Task: estimate the r²SCAN result for Sm2Pd2In [P4/mbm].
Answer: elastic constant (C11) 118 GPa, elastic constant (C12) 73.2 GPa, elastic constant (C13) 73.3 GPa, elastic constant (C33) 116 GPa, elastic constant (C44) 42.5 GPa and elastic constant (C66) 40.1 GPa